Computed values

Task: estimate the r²SCAN result for YPd₅Sn (P4/mmm, #123).
Answer: shear elastic modulus 47 GPa and Young's modulus E 127 GPa

Task: estimate the r2SCAN+rVV10 result for BaP₂ (P2₁/c, #14).
Answer: shear elastic modulus 24 GPa and Young's modulus E 60 GPa

Q: What does r²SCAN give for Ti₁₀HgPbSb₄ (I422, #97)?
A: The shear elastic modulus is 63 GPa and the Young's modulus E is 160 GPa.

Q: What does r2SCAN+U give for Sr₂Co(BO₃)₂ (C2/m, #12)?
A: The shear elastic modulus is 49 GPa and the Young's modulus E is 129 GPa.